DFT results

Rb2LiBiF6 (Fm-3m)
functional: GGA-PBEsol
volume: 16 Å^3/atom